Computed values

perovskite-type Mn4C (space group Pm-3m), under uniaxial strain of +2.4% in the [001] direction by DFT (PBEsol) (remark: doubtful) => mean atomic volume 10.5 A^3/atom
tetragonal Hf5 Te4 (space group I4/m), ε_biax = -0.5% in the (001) plane by PET-MAD-S 1.6 (machine-learned potential) => mean atomic volume 24.0 A^3/atom